- Fe2C (iron carbide) [Pbcm], (010) face, d_slab = 7.3 Å: r²SCAN electron work function 4.8 eV